Calculated properties

MoCaF$_{6}$ (No. 225); DFT (r2SCAN); maximum local magnetic moment: 1.08 μ_B; magnetic polarization J: 0.00 T; FM stabilisation energy against the most favourable competing order: -2 meV per magnetic atom